compound  symmetry  system  theory  remark  result
orthorhombic Cu2CoSnSe4 (copper cobalt tin selenide)  Fmm2, orthorhombic  ε_[001] = +3%, uniaxial  MACE-MPA-0 (machine-learned potential)  -  elastic strain energy 1.999 meV per atom; tension-positive uniaxial stress 0.970 GPa
tetragonal B2S2Te  I4_1md, tetragonal  ε_[110] = -1.2%, uniaxial  PET-MAD-S 1.6 (machine-learned potential)  -  elastic strain energy 0.956 meV per atom; tension-positive uniaxial stress -1.604 GPa
orthorhombic Ba-Sn compound Ba2Sn3  Immm, orthorhombic  +1.6% biaxial strain in (010), no Poisson relaxation  PET-OMat-S (machine-learned potential)  -  elastic strain energy 4.254 meV per atom; mean in-plane normal stress in the tension-positive convention 1.111 GPa
monoclinic HfZrO4 (hafnium zirconium oxide)  P2_1, monoclinic  (100)-plane biaxial strain: -0.8%  GGA-PBE  -  elastic strain energy 2.048 meV per atom; mean in-plane normal stress in the tension-positive convention -3.205 GPa
hexagonal MoP (molybdenum phosphide)  P-6m2, hexagonal  (0001)-plane biaxial strain: -3%  PET-MAD-S 1.6 (machine-learned potential)  -  elastic strain energy 28.61 meV per atom; mean in-plane normal stress in the tension-positive convention -11.19 GPa
trigonal Ga2AsSb  P3m1, trigonal  (0001)-plane biaxial strain: +3%  rSCAN  doubtful: it includes the strain energy of another functional's geometry  elastic strain energy 36.69 meV per atom
orthorhombic Cd3TeS2  Cmc2_1, orthorhombic  ε_[100] = +2.4%, uniaxial  LDA  -  elastic strain energy 2.274 meV per atom; tension-positive uniaxial stress 1.122 GPa
BaCaZr2O6  Imm2  -0.75% uniaxial strain along [100]  PET-OMat-S (machine-learned potential)  -  elastic strain energy 0.529 meV per atom; tension-positive uniaxial stress -1.567 GPa
trigonal Cd2AsCl  P3m1, trigonal  (0001)-plane biaxial strain: +1%  GGA-PBE  -  elastic strain energy 1.468 meV per atom; mean in-plane normal stress in the tension-positive convention 0.741 GPa
trigonal MgCd2Te3 (magnesium cadmium telluride)  P3m1, trigonal  ε_[11-20] = -2.4%, uniaxial  MACE-MPA-0 (machine-learned potential)  -  elastic strain energy 2.288 meV per atom; tension-positive uniaxial stress -0.863 GPa
IrCoGeSi  P21  -3% biaxial strain in the (001) plane  GGA-PBE  -  elastic strain energy 16.39 meV per atom; mean in-plane normal stress in the tension-positive convention -6.573 GPa
orthorhombic RuSr2O2S2  Imm2, orthorhombic  +2% biaxial strain in (001), no Poisson relaxation  SevenNet-l3i5 (machine-learned potential)  -  elastic strain energy 7.224 meV per atom; mean in-plane normal stress in the tension-positive convention 2.838 GPa